First-principles data

ScTi5N6 in C2/m; DFT (r2SCAN); net magnetization 0.00 Bohr magnetons per atom
(113) Ta₃Ge surface in Cmcm; DFT (r2SCAN); surface energy σ 2.63 J/m2
Re₃CoO in P3̄m1, gap: HSE06, wavelength: 365, period: 100, width: 30, height: 150; r2SCAN, with independent particles; thin-film refractive index (n) at λ = 365 nm 3.93; film k at 365 nm 3.13
CsRbTlAsTe₃ in P2₁3, temperature: 300; r2SCAN+rVV10; LTC in the direction of easiest heat flow at 300 K from the phonon Boltzmann equation at the r2SCAN level 0.22 W/m·K; isotopically pure average lattice thermal conductivity at 300 K (r2SCAN, BTE) 0.22 W/m·K; four-phonon contribution to the total scattering rate of heat-carrying phonons at 300 K (BTE, r2SCAN) 10.5 %; Λ50 at 300 K (phonon BTE, r2SCAN) 6.9 nm; κph,a (300 K, r2SCAN BTE) 0.22 W/m·K; BTE-calculated b-direction phonon thermal conductivity κph at 300 K in r2SCAN 0.22 W/m·K
La₂Ti₂SiO₉ in C2/m; DD-r2SCANH with spin-orbit coupling; DD-r2SCANH minimum direct gap minus fundamental gap 0.02 eV
(112̄1) YMnCo₄ surface in P6̄m2; DFT (r2SCAN); work function φ 3.90 eV
Li₃ScTiV₃Co₅Ge₅ in Imm2; r2SCAN+rVV10; net magnetization 0.01 Bohr magnetons per atom
LiTa₈Mo₄N₁₆ in P4/mmm, wavelength: 633, thickness: 10; DFT (r2SCAN); CIELAB yellow-blue coordinate b* 11; chroma C* 15; solar-weighted absorptance of a planar surface 35 %; visible light transmittance of a film 10 nm thick 32 %; width of the spectral range with hyperbolic behavior 1.56 eV; variation of reflectance R with polarisation at 633 nm 24 points